DFT results

clean GaP(110) surface, neutral S atom on P's site, 1.25 nm² supercell by RPBE//r2SCAN+rVV10 (remark: r2SCAN+rVV10 missed its lab check; may include the trapping of the dopant's carrier) → surface segregation energy from the 6th atomic layer, negative if favorable -0.91 eV, E_seg (layer 6 → layer 2), negative if favorable -0.40 eV, segregation energy from the sixth atomic layer to the third atomic layer, negative if favourable -0.31 eV, segregation energy to the 4th atomic layer from the 6th (negative = energetically favored) -0.25 eV
bare GaAs(110) with an in-plane strain of −3.0%, neutral Sb atom on As's site, 1.27 nm² supercell by RPBE//r2SCAN+rVV10 (remark: r2SCAN+rVV10 missed its lab check) → surface segregation energy from the 6th atomic layer, negative if favorable -0.50 eV, E_seg (layer 6 → layer 2), negative if favorable -0.10 eV, segregation energy from the sixth atomic layer to the third atomic layer, negative if favourable -0.12 eV, segregation energy to the 4th atomic layer from the 6th (negative = energetically favored) -0.01 eV
clean InAs(110), neutral Mg atom on In's site, 1.57 nm² cell by RPBE//r2SCAN+rVV10 (remark: r2SCAN+rVV10 missed its lab check) → surface segregation energy from the 6th atomic layer, negative if favorable 0.31 eV, E_seg (layer 6 → layer 2), negative if favorable 0.07 eV, segregation energy from the sixth atomic layer to the third atomic layer, negative if favourable 0.04 eV, segregation energy to the 4th atomic layer from the 6th (negative = energetically favored) 0.00 eV
clean AlAs(110) surface, neutral Cd atom on Al's site, 1.36 nm² supercell by rev-vdW-DF2//r2SCAN+rVV10 (remark: r2SCAN+rVV10 missed its lab check) → surface segregation energy from the 6th atomic layer, negative if favorable -0.63 eV, E_seg (layer 6 → layer 2), negative if favorable -0.17 eV, segregation energy from the sixth atomic layer to the third atomic layer, negative if favourable -0.07 eV, segregation energy to the 4th atomic layer from the 6th (negative = energetically favored) -0.01 eV
clean AlSb(110), neutral Zn atom on Al's site, 1.61 nm² cell by RPBE//r2SCAN+rVV10 (remark: r2SCAN+rVV10 missed its lab check) → surface segregation energy from the 6th atomic layer, negative if favorable -0.30 eV, E_seg (layer 6 → layer 2), negative if favorable 0.04 eV, segregation energy from the sixth atomic layer to the third atomic layer, negative if favourable 0.02 eV, segregation energy to the 4th atomic layer from the 6th (negative = energetically favored) 0.00 eV
clean InP(001) with the (2×4) mixed-dimer reconstruction, neutral B atom on In's site, 2.77 nm² supercell by HSE06-D3(BJ)//r2SCAN+rVV10 (remark: r2SCAN+rVV10 missed its lab check) → surface segregation energy from the 6th atomic layer, negative if favorable 0.42 eV, segregation energy from the sixth atomic layer to the second atomic layer (a fourfold site next to two cations) (negative if favourable) 0.19 eV, segregation energy from the sixth atomic layer to the second atomic layer (a threefold site next to one cation) (negative if favourable) 0.12 eV, segregation energy to the 4th atomic layer from the 6th (negative = energetically favored) -0.35 eV
clean InAs(110) surface, neutral Be atom on In's site, 1.57 nm² supercell by HSE06-D3(BJ)//r2SCAN+rVV10 (remark: r2SCAN+rVV10 missed its lab check; its electronic state is in doubt; may include the trapping of the dopant's carrier) → surface segregation energy from the 6th atomic layer, negative if favorable -0.10 eV, E_seg (layer 6 → layer 2), negative if favorable -0.19 eV, segregation energy from the sixth atomic layer to the third atomic layer, negative if favourable -0.03 eV, segregation energy to the 4th atomic layer from the 6th (negative = energetically favored) -0.03 eV
clean GaAs(110), strained by +3.0% in its plane, neutral P atom on As's site, 1.44 nm² cell by r2SCAN+rVV10 (remark: this method missed its lab check) → surface segregation energy from the 6th atomic layer, negative if favorable 0.14 eV, E_seg (layer 6 → layer 2), negative if favorable -0.01 eV, segregation energy from the sixth atomic layer to the third atomic layer, negative if favourable 0.02 eV, segregation energy to the 4th atomic layer from the 6th (negative = energetically favored) 0.00 eV
clean InP(110) surface, neutral Si atom on In's site, 1.47 nm² supercell by HSE06-D3(BJ)//r2SCAN+rVV10 (remark: r2SCAN+rVV10 missed its lab check; its electronic state is in doubt; may include the trapping of the dopant's carrier) → surface segregation energy from the 6th atomic layer, negative if favorable -0.94 eV, E_seg (layer 6 → layer 2), negative if favorable -0.75 eV, segregation energy from the sixth atomic layer to the third atomic layer, negative if favourable -0.46 eV, segregation energy to the 4th atomic layer from the 6th (negative = energetically favored) -0.25 eV
clean GaP(110) surface, neutral Bi atom on P's site, 1.25 nm² supercell by RPBE//r2SCAN+rVV10 (remark: r2SCAN+rVV10 missed its lab check) → surface segregation energy from the 6th atomic layer, negative if favorable -1.48 eV, E_seg (layer 6 → layer 2), negative if favorable -0.27 eV, segregation energy from the sixth atomic layer to the third atomic layer, negative if favourable -0.22 eV, segregation energy to the 4th atomic layer from the 6th (negative = energetically favored) -0.04 eV